Task: estimate the PET-OMat-S (machine-learned potential) result for Ni<sub>4</sub>Pt<sub>3</sub>Mn<sub>5</sub> (Pm, #6) (remark: not the ground state).
Answer: E<sub>form</sub> -0.17 eV atom⁻¹